| Formula | Space group | Theory | Incompressibility [GPa] |
|---|---|---|---|
| Sr$_2$BaBPO$_3$ | P6$_3$mc, hexagonal | MACE-MPA-0 (machine-learned potential) | 51 |